We ran r²SCAN on a-HfO2/a-InGa3Zn2O8 interface with a nearby oxygen vacancy (0.7 Å into the amorphous InGa3Zn2O8 from interface 1, total charge 0, reaction: the O vacancy + H2 → 2 H on its cations) (remark: one path at one site in one model; an end point may not be fully relaxed; the products have a lower arrangement; not checked against measurements) and found that its final-state energy on the reaction path, measured from the unreacted neutral site and isolated H2 is 1.29 eV.

We ran r²SCAN on a-HfO2/a-Al2O3 interface with a nearby oxygen vacancy (0.9 Å into the amorphous Al2O3 from interface 1, total charge 0, reaction: the O vacancy + H2 → 2 H on its cations) (remark: one path at one site in one model; the products have a lower arrangement; not checked against measurements) and found that its final-state energy on the reaction path, measured from the unreacted neutral site and isolated H2 is -0.41 eV.